tetragonal Al₂InLi₃S₆ (I4̄), lattice fixed to that of Li₃InAl₂Se₆
functional: GGA-PBEsol
lowest q = 0 optical phonon frequency ν_opt (minus sign if imaginary): 58.24 cm⁻¹
mean clamped-ion dielectric constant: 4.465
isotropically averaged refractive index n(λ → ∞): 2.113
linear birefringence (e-ray index minus o-ray index): 0.083